Calculated properties

Q: What does DFT-r2SCAN give for Rh at the Al position (Rh_Al) in tetragonal NbAl3 (niobium trialuminide) (space group I4/mmm) (most stable of the symmetry-inequivalent sites, chemical-potential limits from the pure elements or the onset of spontaneous vacancies, other compounds neglected) (remark: not checked against measurements)?
A: The defect formation energy of dissolved Rh, Nb-rich chemical potentials, bulk Rh reference is -0.46 eV and the defect formation energy of dissolved Rh, Al-rich chemical potentials, bulk Rh reference is 0.18 eV.

Q: What does PBEsol on r²SCAN geometries give for Y at the Cu position (Y_Cu) in tetragonal CuAl2 (copper dialuminide) (space group I4/mcm) (rich limits from the elemental reference phases or the onset of spontaneous vacancy formation, neglecting secondary compound phases) (remark: not checked against measurements)?
A: The defect formation energy of dissolved Y, Cu-rich chemical potentials, bulk Y reference is 2.41 eV and the defect formation energy of dissolved Y, Al-rich chemical potentials, bulk Y reference is 1.88 eV.

Q: What does r²SCAN on r²SCAN+rVV10 geometries give for one triplet O2 molecule in amorphous La2Si2O7 (at one cell's lowest site, centred 2.35 Å from the nearest atom of the undisturbed glass, closest contact O to O 2.45 Å) (remark: not checked against measurements; a learned potential made the glass; the search can miss sites where the gas takes an electron or reacts)?
A: The energy of solution from the gas phase (negative if energetically favourable) is 0.60 eV.

Task: estimate the RPBE on r²SCAN geometries result for Be at the Ti position (Be_Ti) in hexagonal Ti2AlC (space group P63/mmc) (remark: not checked against measurements).
Answer: heat of solution of beryllium (references: bulk Be and bulk Ti) 2.74 eV

Q: What does PBEsol on r²SCAN geometries give for an additional silver atom in the amorphous Ru50Ti50 matrix (largest-void insertion with ionic relaxation, mean of the per-site values) (remark: not checked against measurements; a learned potential made the glass; the glass settled further at some sites)?
A: The solution energy relative to bulk Ag is 1.06 eV.

Q: What does DD-PBE0 on r²SCAN geometries give for an extra Fe atom in amorphous Al2O3 (charge +2, Fermi level at mid-gap, mean over cells' lowest sites) (remark: not checked against measurements; a learned potential made the glass; the glass settled further in some cells)?
A: The insertion energy relative to an isolated Fe atom is -4.15 eV.

Q: What does DFT-r2SCAN give for an additional tin atom in the amorphous TiN matrix (largest-void insertion with ionic relaxation, mean of the per-site values) (remark: not checked against measurements; a learned potential made the glass; the glass settled further at some sites; an estimate, as the glass settled further at some sites)?
A: The solution energy relative to bulk Sn is 2.12 eV.

Task: estimate the PBEsol on r²SCAN geometries result for an additional gallium atom in the amorphous Ta39Al14N47 matrix (largest-void insertion with ionic relaxation, mean of the per-site values) (remark: not checked against measurements; a learned potential made the glass).
Answer: solution energy relative to bulk Ga 1.48 eV

Task: estimate the r²SCAN+rVV10 on rescaled r²SCAN geometries result for Cl at a vacancy trap on the C sublattice of hexagonal WC (tungsten monocarbide) (space group P-6m2) (6 W and 8 C around Cl, counting C vacancy formation relative to pure C, Cl supplied by HCl with loss of H2) (remark: not checked against measurements).
Answer: energy of solution ΔE_sol (ZPE not included) 4.04 eV and solution energy including r2SCAN zero-point energy 4.07 eV

Q: What does optB86b-vdW on r²SCAN geometries give for Ge at the C position (Ge_C) in cubic ZrC (zirconium(IV) carbide) (space group Fm-3m) (remark: not checked against measurements)?
A: The defect formation energy of dissolved Ge, carbon chemical potential from diamond, Ge from its bulk is 2.66 eV.

Q: What does RPBE on r²SCAN geometries give for In at the Co position (In_Co) in cubic CoSi2 (cobalt disilicide) (space group Fm-3m) (remark: not checked against measurements)?
A: The heat of solution of indium (references: bulk In and bulk Co) is 4.03 eV.

Q: What does DD-PBE0 on r²SCAN geometries give for one additional Ir atom in a densified amorphous SiO2 network (total cell charge 0, mean over cells of the lowest-energy site) (remark: not checked against measurements; the glass is a bond-switching model)?
A: The insertion energy relative to an isolated Ir atom is -1.48 eV.

Task: estimate the RPBE on r²SCAN geometries result for Hf at the Ni position (Hf_Ni) in trigonal Ni2Al3 (space group P-3m1) (remark: not checked against measurements; may not be converged with the cell's size).
Answer: heat of solution of hafnium (references: bulk Hf and bulk Ni) 3.68 eV

Task: estimate the optB86b-vdW on r²SCAN geometries result for Ge at the N position (Ge_N) in cubic HfN (hafnium(III) nitride) (space group Fm-3m) (remark: not checked against measurements).
Answer: dissolution energy of Ge with bulk Ge and N2 as reference states 6.34 eV

Task: estimate the RPBE on r²SCAN geometries result for an additional phosphorus atom in the amorphous Ir45Ta55 matrix (largest-void insertion with ionic relaxation, mean of the per-site values) (remark: not checked against measurements; a learned potential made the glass).
Answer: solution energy relative to bulk P -1.05 eV and solution energy at the saddle point of the lowest-barrier hop, relative to bulk P -0.13 eV

Q: What does optB86b-vdW on r²SCAN geometries give for Si at the Al position (Si_Al) in cubic AuAl2 (gold dialuminide) (space group Fm-3m) (rich limits from the elemental reference phases or the onset of spontaneous vacancy formation, neglecting secondary compound phases) (remark: not checked against measurements)?
A: The defect formation energy of dissolved Si, Au-rich chemical potentials, bulk Si reference is 0.29 eV and the defect formation energy of dissolved Si, Al-rich chemical potentials, bulk Si reference is 0.95 eV.

Q: What does r²SCAN+rVV10 on rescaled r²SCAN geometries give for P at a vacancy trap on the Al sublattice of cubic PtAl2 (platinum dialuminide) (space group Fm-3m) (P adjacent to 4 Pt and 6 Al, including the cost of creating the Al vacancy, relative to gas-phase P2 and pure aluminum) (remark: not checked against measurements)?
A: The energy of solution ΔE_sol (ZPE not included) is -0.28 eV and the solution energy including r2SCAN zero-point energy is -0.26 eV.

Q: What does RPBE on rescaled r²SCAN geometries give for an I interstitial defect (I_i) in orthorhombic TiSi (titanium monosilicide) (space group Pnma) (most stable configuration, I chemical potential from HI (reactant) and H2 (product)) (remark: not checked against measurements; the lowest interstitial has a host atom off its site, which may take a high barrier to reach; in the undisturbed crystal it would dissolve less, bind to vacancies much more strongly and perhaps move faster; the small cell strains the interstitial, raising its energy)?
A: The energy of solution ΔE_sol (ZPE not included) is 8.07 eV and the solution energy including r2SCAN zero-point energy is 8.09 eV.

Q: What does DFT-r2SCAN give for Re at the Mo position (Re_Mo) in cubic Mo3Si (trimolybdenum silicide) (space group Pm-3n) (rich limits from the elemental reference phases or the onset of spontaneous vacancy formation, neglecting secondary compound phases) (remark: not checked against measurements)?
A: The defect formation energy of dissolved Re, Mo-rich chemical potentials, bulk Re reference is 0.42 eV and the defect formation energy of dissolved Re, Si-rich chemical potentials, bulk Re reference is -0.02 eV.

Task: estimate the PBEsol on rescaled r²SCAN geometries result for Cl trapped at a vacancy of N in MoN (space group Pnma) (Cl next to 6 Mo and 7 N, including the vacancy's formation, Cl taken from Cl2 gas, removed N referred to the pure element) (remark: not checked against measurements; the defect's cell may have distorted, which slightly raises its energy).
Answer: energy of solution ΔE_sol (ZPE not included) 4.14 eV and solution energy including r2SCAN zero-point energy 4.20 eV

Task: estimate the PBEsol on rescaled r²SCAN geometries result for a P interstitial defect (P_i) in cubic Pd (palladium) (space group Fm-3m) (energetically preferred site, P with 6 neighboring Pd, referenced to P2 gas) (remark: not checked against measurements; run without spin, though r2SCAN would give the crystal moments).
Answer: energy of solution ΔE_sol (ZPE not included) -2.20 eV and solution energy including r2SCAN zero-point energy -2.14 eV

Q: What does HSE06 on r²SCAN geometries give for Mo_i in a-SiCN:H ([H] = 21 at.%) (in charge state +4, EF = (E_VBM + E_CBM)/2, averaged over the most favourable site per cell) (remark: not checked against measurements; the glass is a bond-switching model; the guest binds to a flaw of the glass in some cells; the glass settled further in some cells)?
A: The insertion energy relative to an isolated Mo atom is 1.40 eV.

Q: What does DFT-r2SCAN give for La at the Ti position (La_Ti) in orthorhombic TiSi2 (titanium disilicide) (space group Cmcm) (rich limits from the elemental reference phases or the onset of spontaneous vacancy formation, neglecting secondary compound phases) (remark: not checked against measurements)?
A: The defect formation energy of dissolved La, Ti-rich chemical potentials, bulk La reference is 3.25 eV and the defect formation energy of dissolved La, Si-rich chemical potentials, bulk La reference is 1.84 eV.

Task: estimate the DFT-r2SCAN result for Pd at the B position (Pd_B) in hexagonal NbB2 (niobium diboride) (space group P6/mmm) (remark: not checked against measurements; the ideal crystal is unstable in this method).
Answer: heat of solution of palladium (references: bulk Pd and bulk B) 2.24 eV